Calculated properties

1. W3VS4Se4 (P3m1), neutral Se antisite on the S site (site 3 of 4), supercell of 36 atoms: rVV10 N(E) within ~0.4 eV of EF 0.161 states/eV per atom, spin polarisation of the electronic states near the Fermi level -30.11 %, net spin magnetization integrated over the cell 2.633 Bohr magnetons, largest atomic spin magnetic moment 0.800 Bohr magnetons
2. AuCu4In (F-43m), In-site Cd, substituted fraction x = 1/4: LDA N(E) within ~0.4 eV of EF 0.327 states/eV per atom
3. Mg2AuIn (P4/mmm), In-site Ge, substituted fraction x = 1/8: r²SCAN+SOC N(E) within ~0.4 eV of EF 0.303 states/eV per atom
4. ZrNi8Zn3 (P3m1): r²SCAN+rVV10 N(E) within ~0.4 eV of EF 0.943 states/eV per atom
5. CsCl-type NiAl, Al-site Pt, substituted fraction x = 1/16: LAK N(E) within ~0.4 eV of EF 0.455 states/eV per atom
6. Sc4O5 (I4/m), neutral H at an interstitial site, supercell of 36 atoms: SOGGA11 N(E) within ~0.4 eV of EF 0.297 states/eV per atom
7. Ca3Pt2Ge3 (P21/m), neutral C at an interstitial site, supercell of 32 atoms: mBEEF N(E) within ~0.4 eV of EF 0.449 states/eV per atom
8. Sr2PdAg3Sb4 (P-4m2): r²SCAN+SOC N(E) within ~0.4 eV of EF 0.353 states/eV per atom
9. NbAu2Ag (Cm), neutral Nb-site vacancy, supercell of 36 atoms: HSE12 N(E) within ~0.4 eV of EF 0.401 states/eV per atom
10. NiP2 (Pnnm), Ni-site Pt, substituted fraction x = 1/8: AM05 N(E) within ~0.4 eV of EF 0.248 states/eV per atom
11. SnGe11 (R3): PBEsol+D3 N(E) within ~0.4 eV of EF 0.085 states/eV per atom
12. TaNi6Zn (P-6m2): r²SCAN+rVV10 (remark: doubtful: the average over energy may be far from the value at the Fermi level itself, and can even change the other way) N(E) within ~0.4 eV of EF 0.811 states/eV per atom
13. Zr8C3N4O (R-3m), Ge substituting for C, 1 in 6: HSE N(E) within ~0.4 eV of EF 0.235 states/eV per atom
14. CaAg3Ga2 (P6/mmm), Ga-site Al, substituted fraction x = 1/12: HSE N(E) within ~0.4 eV of EF 0.324 states/eV per atom
15. La2NiAgZn (P21/m): HISS N(E) within ~0.4 eV of EF 0.595 states/eV per atom
16. LaZr2Ga2 (I4/mmm), neutral Ga-on-La antisite, 25-atom cell: r²SCAN N(E) within ~0.4 eV of EF 1.036 states/eV per atom
17. Mo6PtAg (Pm-3), neutral Ag-on-Pt antisite, 32-atom cell: LDA N(E) within ~0.4 eV of EF 0.892 states/eV per atom
18. Zr2Ti4VN7 (Imm2), C substituting for N (site 2 of 7), 14.3% C: HSE N(E) within ~0.4 eV of EF 0.329 states/eV per atom
19. Nb5Si2P (Fmmm): HSE12s N(E) within ~0.4 eV of EF 0.418 states/eV per atom
20. Hf3S5Te (P3m1), I substituting for S (site 3 of 5), 1 in 20: HSE06+D3(BJ) N(E) within ~0.4 eV of EF 0.207 states/eV per atom
21. YTi2Pd9 (P4/mmm), neutral Ti-on-Pd antisite (site 2 of 4), 24-atom cell: r²SCAN+SOC N(E) within ~0.4 eV of EF 0.515 states/eV per atom
22. TiNH (P4/nmm): LDA N(E) within ~0.4 eV of EF 0.256 states/eV per atom
23. LaAuIn5 (P4/mmm), neutral La antisite on the Au site, supercell of 28 atoms: HSE12s N(E) within ~0.4 eV of EF 0.435 states/eV per atom
24. Ir3NiB3 (R-3): HSE N(E) within ~0.4 eV of EF 0.265 states/eV per atom
25. AgNiTe2 (R-3m), Ag-site Co, substituted fraction x = 1/7: GGA-PBEsol N(E) within ~0.4 eV of EF 0.557 states/eV per atom
26. HfTiNb2Ge2 (Fmm2): GGA-PBEsol N(E) within ~0.4 eV of EF 0.546 states/eV per atom
27. HfTa4C3N (Cm): GGA-PBEsol N(E) within ~0.4 eV of EF 0.401 states/eV per atom, energy of mixing ΔE_mix (reference states: HfTa4N4 and HfTa4C4, both in space group I4/m) -1.279 meV atom⁻¹
28. CoFe (P4mm), neutral Co-on-Fe antisite (site 2 of 4), 32-atom cell: r²SCAN N(E) within ~0.4 eV of EF 0.528 states/eV per atom, spin polarisation of the electronic states near the Fermi level -52.07 %, net spin magnetization integrated over the cell 75.13 Bohr magnetons, largest atomic spin magnetic moment 3.081 Bohr magnetons
29. MnGaGe (P4/nmm), Ga-site Sn, substituted fraction x = 1/8: HSE N(E) within ~0.4 eV of EF 0.290 states/eV per atom, spin polarisation of the electronic states near the Fermi level -4.60 %, largest atomic spin magnetic moment 4.073 Bohr magnetons
30. LaPd4Ga (Cmmm), Ga-site Sn, dopant: Sn, 25%: r²SCAN N(E) within ~0.4 eV of EF 0.366 states/eV per atom
31. Ca3LaAu4 (Im-3m), neutral Au-site vacancy, supercell of 32 atoms: GGA-PBEsol N(E) within ~0.4 eV of EF 0.670 states/eV per atom
32. corundum-type V2O3 (R-3c): GGA-PBEsol N(E) within ~0.4 eV of EF 0.514 states/eV per atom, spin polarisation of the electronic states near the Fermi level 22.58 %, largest atomic spin magnetic moment 0.868 Bohr magnetons [measured: ordered moment 1.2 μB (for V)]